[HLE16] AsN in Cm: theoretical energy gap = 2.19 eV
[OFR2] cubic OsSi2 in Fm-3m, cubic, with the lattice vectors of FeSi2: theoretical energy gap = 0.00 eV; vs expt.: unstrained OsSi2 (Cmce): band gap 1.4 eV (approximate, from intrinsic conduction, high-temperature resistivity)
[SCAN+rVV10] rhombohedral RuTi2Hf2 in R-3m, rhombohedral: theoretical energy gap = 0.00 eV
[HSE06 hybrid DFT] tetragonal AlPS4 in I-4, tetragonal, biaxially strained by +1.5% in the (001) plane, cell otherwise fixed: theoretical energy gap = 3.65 eV